wurtzite AlN (#186), Va_{Al}–O_{N} complex, charge +1, spin 3/2, about Cs symmetry, nucleus: Al with 4 N at 1.88 to 1.90 Å, 1.9 Å from the atom with the most spin, mean of 2 alike by PBEsol on HSE06 geometries (remark: a state with opposed spins is lower; the ground state is unsure) -> ²⁷Al nuclear quadrupole coupling constant (NQCC) 3.93 MHz, Voronoi spin population of the atom 0.003 electrons